* BaZrO<sub>3</sub> (space group R-3c), Dy<sub>Ba</sub>, in the growth that favours it most: r2SCAN with HSE06 band edges (remark: further charges may be stable) midgap formation energy -0.36 eV
* 3C-SiC, H<sub>i</sub>–O<sub>C</sub> complex: HSE06 hybrid DFT net spin moment at charge +3 0 Bohr magnetons, net spin moment at charge +1 0 Bohr magnetons
* AsPO4 (space group Pnma): r2SCAN+rVV10 exfoliation energy per unit area 59.8 meV Å⁻², energy per atom required to isolate a layer from the bulk 179 meV per atom, ionization potential of the 2D sheet 9.10 eV, single-layer electron affinity 4.08 eV, layer thickness between outermost atomic planes 4.97 Å
* C40 NbSi2 (space group P6222), dilute V solute: r2SCAN meta-GGA (remark: it replaces Nb; with a chemical potential of -1.61 eV for the replaced atom) heat of solution ΔH<sub>sol</sub> from the pure element -1.10 eV
* Dy(H<sub>2</sub>PO<sub>2</sub>)<sub>3</sub> (space group C2/m), V<sub>H</sub>, site 8j at 0.24 0.19 0.87: r2SCAN+rVV10 with HSE06 band edges (remark: By its imaginary polar vibration the perfect crystal would distort at 0 K, and these numbers are for the undistorted form) number of unpaired spins in charge state +1 0.00, number of unpaired spins in charge state 0 1, number of unpaired spins in charge state -1 0.00
* Mg5CdS6 (space group C2/m), Al on Mg's site, site 2a at 0 0 0, in the growth that favours it most: r2SCAN with HSE06 band edges defect formation energy ΔH<sub>D</sub>,q (q = +1, E<sub>F</sub> = E<sub>V</sub>) -1.48 eV, defect formation energy ΔH<sub>D</sub>,q (q = 0, E<sub>F</sub> = E<sub>V</sub>) 1.57 eV
* AlOCl (space group Pmmn): HSE06 hybrid DFT theoretical monolayer band gap 7.49 eV
* YSeBr (space group Pmmn): r2SCAN+rVV10 average volume per atom 31 Å³/atom
* ZnGaAsS (space group R3m), V<sub>As</sub>: DD-RSH-CAM (remark: further charges may be stable) (3+/+) charge transition level above the VBM 0.17 eV, (3+/+) charge transition level below the CBM 2.02 eV, (+/0) charge transition level above the VBM 1.02 eV, (+/0) charge transition level below the CBM 1.17 eV, (0/-) charge transition level above the VBM 1.08 eV, (0/-) charge transition level below the CBM 1.11 eV
* TmPdAs (space group Pnma), thulium vacancy (V<sub>Tm</sub>) diffusion, path: the easiest that leads in all three directions: r2SCAN on a learned potential's paths energy barrier for 3D migration 2.14 eV
* CaAs<sub>2</sub>O<sub>6</sub>(10-10) slab (space group P-31m), 2 O termination above As, from the bulk band edges: HSE06 hybrid DFT IP 10.1 eV
* YCuO3 (space group Pnma), (110) surface, ending in half a plane of O over half a plane of O and Y, from the bulk band edges: r2SCAN meta-GGA electron affinity 6.1 eV
* La4N2Se3 (space group C2/c), Mn on La's site, site 8f at 0.16 0.42 0.57: r2SCAN+rVV10 with HSE06 band edges (remark: further charges may be stable) number of unpaired spins in charge state +3 1, number of unpaired spins in charge state +2 2, number of unpaired spins in charge state +1 3, number of unpaired spins in charge state 0 4, number of unpaired spins in charge state -1 5
* InGaZnO4 (space group P2/m), Hf on In's site next to W on In's site, an ordered alloy: HSE06 hybrid DFT (remark: shallow levels aren't counted) minimum stable charge 2 e
* RbMg(CO<sub>3</sub>)F(11-20) slab (space group P-62m), 2 Rb termination above 2 O, from the bulk band edges: HSE06 hybrid DFT electron affinity -1.4 eV
* YAgSe2 (space group P212121), interstitial Ag: DD-RSH-CAM (+/0) charge transition level above the VBM 2.27 eV, (+/0) charge transition level below the CBM 0.05 eV
* SrMgGe (space group Pnma), V<sub>Sr</sub><sup>0</sup>, Sr-rich: r2SCAN meta-GGA energy of formation 2.3 eV
* Cu<sub>2</sub>CoSiO<sub>5</sub>(11-1) slab (space group C2/m), half a plane of Cu termination above Cu and O: r2SCAN+U γ<sub>surf</sub> 1.2 J/m2
* Ba5CaTe6 (space group C2/m), (131) surface, ending in Te over Ba5CaTe4: r2SCAN+rVV10 Te surface-atom displacement along the outward normal, referenced to the slab center -0.06 Å
* YCu4Al8 (space group I4/mmm), (110) surface, ending in YCu2 over 2 Al and, on the other side, ending in 2 Al over 2 Al and 2 Cu: r2SCAN meta-GGA surface energy γ̄ (mean of top and bottom surfaces) 1.47 J/m2, isotropic part of the mean tensile surface stress 1.7 N/m
* InAlP2 (space group I-42d), In vacancy, in the growth that favours it most: r2SCAN with HSE06 band edges (remark: further charges may be stable) defect formation energy ΔH<sub>D</sub>,q (q = -3, E<sub>F</sub> = E<sub>V</sub>) 7.53 eV
* BiSnBS<sub>4</sub> (space group P2<sub>1</sub>), H<sub>i</sub>, in the growth that favours it most: r2SCAN+rVV10 with HSE06 band edges defect formation energy ΔH<sub>D</sub>,q (q = +1, E<sub>F</sub> = E<sub>V</sub>) 0.13 eV, defect formation energy ΔH<sub>D</sub>,q (q = 0, E<sub>F</sub> = E<sub>V</sub>) 1.85 eV, defect formation energy ΔH<sub>D</sub>,q (q = -1, E<sub>F</sub> = E<sub>V</sub>) 2.40 eV
* BaSiN2 (space group Cmce), (021) surface, ending in SiN2 over Ba, from the bulk band edges: HSE06 hybrid DFT IP 4.3 eV
* CaAcAgTe<sub>3</sub> (space group P2<sub>1</sub>/m), V<sub>Ag</sub>, in the growth that favours it most: r2SCAN+rVV10 with HSE06 band edges (remark: further charges may be stable) defect formation energy ΔH<sub>D</sub>,q (q = 0, E<sub>F</sub> = E<sub>V</sub>) 1.15 eV, defect formation energy ΔH<sub>D</sub>,q (q = -1, E<sub>F</sub> = E<sub>V</sub>) 1.24 eV
* Sr<sub>3</sub>MoO<sub>6</sub> (space group P2<sub>1</sub>/c), V<sub>O</sub>, site 4e at 0.18 0.05 0.28: r2SCAN with HSE06 band edges (remark: further charges may be stable; From another starting structure this defect rearranged the whole cell, so a lower form exists, its energies are upper limits, and its levels may be wrong) number of unpaired spins in charge state +2 0.00, number of unpaired spins in charge state +1 1
* monoclinic ZrO2 (space group P21/c), Al on Zr's site next to Ta on Zr's site: HSE06 hybrid DFT E<sub>bind</sub> (> 0 is attractive) for Al<sub>Zr</sub><sup>0</sup> + Ta<sub>Zr</sub><sup>+</sup> -> (Al<sub>Zr</sub>-Ta<sub>Zr</sub>)<sup>+</sup> 0.15 eV, E<sub>bind</sub> (> 0 is attractive) for Al<sub>Zr</sub><sup>-</sup> + Ta<sub>Zr</sub><sup>+</sup> -> (Al<sub>Zr</sub>-Ta<sub>Zr</sub>)<sup>0</sup> 0.38 eV, E<sub>bind</sub> (> 0 is attractive) for Al<sub>Zr</sub><sup>-</sup> + Ta<sub>Zr</sub><sup>0</sup> -> (Al<sub>Zr</sub>-Ta<sub>Zr</sub>)<sup>-</sup> 0.15 eV
* chalcopyrite-type ZnSiP<sub>2</sub>, Si<sub>Zn</sub>, in the growth that favours it most: r2SCAN with HSE06 band edges defect formation energy ΔH<sub>D</sub>,q (q = +2, E<sub>F</sub> = E<sub>V</sub>) -1.17 eV, defect formation energy ΔH<sub>D</sub>,q (q = +1, E<sub>F</sub> = E<sub>V</sub>) 0.13 eV, defect formation energy ΔH<sub>D</sub>,q (q = 0, E<sub>F</sub> = E<sub>V</sub>) 2.05 eV, defect formation energy ΔH<sub>D</sub>,q (q = -1, E<sub>F</sub> = E<sub>V</sub>) 4.20 eV, defect formation energy ΔH<sub>D</sub>,q (q = -2, E<sub>F</sub> = E<sub>V</sub>) 6.80 eV
* Fe<sub>2</sub>NbS<sub>3</sub> (space group P2<sub>1</sub>/m): r2SCAN+rVV10 exfoliation energy per unit area 20.4 meV Å⁻², energy per atom required to isolate a layer from the bulk 62 meV per atom, interlayer binding energy for an energetically more favourable stacking 21.1 meV Å⁻², monolayer DOS at E<sub>F</sub> 0.19 per eV per atom, band overlap energy of an isolated layer 0.16 eV
* antiperovskite Ti<sub>3</sub>InC(100) slab, Ti<sub>2</sub>C termination above TiIn and, on the other side, TiIn termination above Ti<sub>2</sub>C: r2SCAN meta-GGA surface energy γ̄ (mean of top and bottom surfaces) 1.98 J/m2, isotropic part of the mean tensile surface stress 2.3 N/m
* Ti<sub>2</sub>Co<sub>6</sub>B(100) slab (space group Fm-3m), half a plane of Co termination above 2 Ti: r2SCAN meta-GGA WF 4.3 eV
* La<sub>2</sub>O<sub>2</sub>Te (space group I4/mmm): r2SCAN with HSE06 band edges (remark: only lower bounds) p-type Fermi-level pinning energy relative to the valence band maximum -0.25 eV, n-type pinning energy below the conduction band minimum -0.76 eV
* Cr<sub>3</sub>B<sub>4</sub>(001) slab (space group Immm), Cr termination above B: r2SCAN meta-GGA γ<sub>surf</sub> 2.5 J/m2